First-principles data

Task: estimate the r2SCAN meta-GGA result for one additional Cl atom incorporated in an amorphous W$_{2}$C matrix (in one cell, at the highest saddle of the easiest endless path, with nearby atoms W 2.38, W 2.39, W 2.41, W 2.43, C 2.55, C 2.55, C 2.60, W 2.82 Å away, without zero-point energy) (remark: not checked against measurements; for H in metallic glasses such barriers are mostly above the measured ones; a learned potential made the glass).
Answer: activation energy of permeability (per atom, from Cl$_{2}$ gas) 5.04 eV

Task: estimate the r2SCAN meta-GGA result for Be on Si's site next to Be on Si's site in 4H-SiC (space group P63mc) (in its lowest form at each charge) (remark: the pair may not be bound; not checked against measurements).
Answer: algebraically smallest eigenvalue of P$_{ij}$, the elastic dipole tensor, in the -2 charge state with E$_{F}$ at the valence-band edge (positive if the crystal expands) -10.6 eV, second-largest principal value of the elastic dipole tensor P$_{ij}$ at q = -2 with the Fermi level at the valence band edge (positive sign for expansion) -0.7 eV and maximum eigenvalue of the elastic dipole tensor P$_{ij}$ for q = -2 and E$_{F}$ = E$_{VBM}$ (positive = expansive) 7.8 eV

Task: estimate the r²SCAN with half a core hole result for an O atom (neighbours Ga at 1.96 Å (which has 4 O), Ga at 1.97 Å (4 O), In at 2.18 Å (5 O), In at 2.38 Å (6 O); 2.25 Å from the defect) at an O vacancy (charge +2; the missing O was bonded to 1 In and 2 Ga; nearest metals Ga at 2.1 Å, In at 2.3 Å, Ga at 3.1 Å, Ga at 3.5 Å and In at 3.6 Å) in amorphous In-Ga oxide (In:Ga = 1:5) (1 eV broadening, energy scale calibrated to ZnO's measured peak) (remark: not checked against measurements; a learned potential made the glass).
Answer: peak absorption cross section at the oxygen K edge (1st peak out of 3) 1.88 Mb, O K-edge XANES peak height (absolute cross section, 2nd of 3 peaks) 0.84 Mb and O K-edge XANES intensity at the top of peak 3 of 3 (as a cross section) 0.69 Mb

Task: estimate the r²SCAN molecular dynamics result for one impact of a neutral 5 eV H atom on amorphous SiO$_{2}$ with 4.1 Si-CH$_{3}$ per nm² (incident along the normal, aimed at a point 0.1 Å from the highest Si atom, on a line that passes 1.28 Å from H 1.7 Å above the top and 1.40 Å from C 0.8 Å above the top, slab at 0 K, depths below the host's highest atom, negative above it) (remark: one trajectory, not a mean; a learned potential made the glass).
Answer: ΔE$_{pot}$(t = 0.3 fs) -0.01 eV, ΔE$_{pot}$(t = 2.3 fs) -0.01 eV, ΔE$_{pot}$(t = 4.4 fs) 0.03 eV, ΔE$_{pot}$(t = 6.4 fs) 0.26 eV, ΔE$_{pot}$(t = 8.5 fs) 0.77 eV and ΔE$_{pot}$(t = 10.7 fs) 1.33 eV

Task: estimate the r²SCAN+rVV10//rev-vdW-DF2 result for Cl loss from SiH$_{2}$Cl$_{2}$* to give SiH$_{2}$Cl* and Cl* on the Si-terminated (110) facet of Mo$_{3}$Si already carrying 5.9 I adatoms per nm² (1.35 nm² cell) (remark: the same calculation in rev-vdW-DF2 missed its lab check on clean surfaces' barriers; an adsorbed state may be short-lived; the saddle has no imaginary mode on a rigid slab; the layer rearranges into a higher form than its reference, and a lower one may exist; DFT didn't follow the whole path).
Answer: E$_{a}$ from the adsorbed reactant 2.01 eV

Q: What does r²SCAN ΔSCF on r²SCAN+rVV10 geometries give for a Cl atom (in Cl4Si2; bonded to Si) of reacted Si2Cl6 (split into Cl4Si2 (on N and Si) and 2 × Cl (on Si)) on pristine β-Si$_{3}$N$_{4}$(0001) (coverage 0.67 per nm²) (remark: not checked against measurements; the surface is metastable, as it has a lower form; other products may be lower)?
A: The Cl 2p3/2 XPS chemical shift referenced to the Cl atom bonded to Si in the free Si$_{2}$Cl$_{6}$ molecule is -0.84 eV, the initial-state contribution to the Cl 2p3/2 core-level shift relative to Cl bonded to Si in gas-phase Si$_{2}$Cl$_{6}$ is 0.34 eV and the screening contribution to the Cl 2p3/2 binding energy shift with respect to Cl bound to Si in gaseous Si$_{2}$Cl$_{6}$ is -1.18 eV.

Task: estimate the r2SCAN meta-GGA result for an O atom (bonded to 1 In, 1 Ga and 1 Zn; 3.55 Å from the defect) at an O vacancy holding one H (charge +1; as H on metal; the missing O was bonded to 1 In, 1 Ga and 2 Zn; nearest metals Ga at 1.8 Å, Zn at 2.2 Å, In at 2.5 Å, Zn at 2.9 Å and Ga at 3.2 Å) in amorphous oxide with a metal composition of In:Ga:Zn = 1:1:2 (remark: such values missed their lab check; a learned potential made the glass).
Answer: C_Q(¹⁷O) 4.76 MHz and EFG asymmetry parameter η 0.50

Task: estimate the r²SCAN+rVV10 result for a Co atom (bonded to 10 C) of intact adsorbed CoCp2 on uncovered (0001) face of ruthenium (coverage 0.99 per nm²) (remark: may be in another magnetic state).
Answer: shortest Co–C bond length 2.09 Å, largest bond length d(Co–C) 2.14 Å and z − z(top heavy atom of the adsorbate-free surface) 4.0 Å

Task: estimate the LAK on r²SCAN geometries result for an O atom (bonded to 1 In and 2 Ga; 2.59 Å from the defect) at interstitial H (charge -1; as H on metal; nearest metals In at 1.7 Å, In at 3.0 Å, Ga at 3.1 Å, Ga at 3.3 Å and Ga at 3.6 Å) in amorphous oxide with a metal composition of In:Ga:Zn = 2:3:1 (remark: such values missed their lab check; a learned potential made the glass; usually not the lowest form at this charge).
Answer: C_Q(¹⁷O) 5.44 MHz

Task: estimate the r2SCAN meta-GGA result for Rh migration by the interstitial mechanism in TaN (space group P-62m).
Answer: Bader atomic charge of rhodium in the transition-state configuration -0.46 e, transition-state rhodium magnetic moment 0.03 Bohr magnetons, saddle-point relaxation volume 19.7 Å^3, minimum Rh-N distance at the transition state 1.94 Å and minimum Rh-Ta distance at the transition state 2.16 Å

Q: What does TASK give for N substituting for O, with H added, near the a-Al$_{2}$O$_{3}$/a-InGaZnO$_{4}$ interface (2.5 Å into the amorphous InGaZnO4 from interface 1) (remark: one site in one model; a metastable level in HSE06; the glass itself may hold the carrier; the passivant doesn't stay bonded at the defect; includes a wider rearrangement of the stack; an unsure charge correction; the same calculation in HSE06 missed its lab check)?
A: The thermodynamic transition level ε(+5/+4) relative to the valence band maximum of amorphous InGaZnO$_{4}$ is 2.05 eV.

Q: What does TASK on r²SCAN+rVV10 geometries give for 2H-WSe$_{2}$ (P63/mmc) containing 2.0×10²¹ cm⁻³ substitutional Ti_W defects (12.5% of W sites) (bulk layered crystal, periodic array of neutral dopants, at the undoped r2SCAN+rVV10 lattice, no spin-orbit coupling) (remark: not checked against measurements; its carriers are neither clearly free nor bound; the valence band edge is ill-defined)?
A: The valence band edge shift due to doping (lowest split component) is -0.590 eV, the SW of the lowest VBM sublevel is 17 %, the valence band edge shift due to doping (second split component from the bottom) is 0.408 eV and the spectral weight carried by the second-lowest component of the split valence band maximum is 80 %.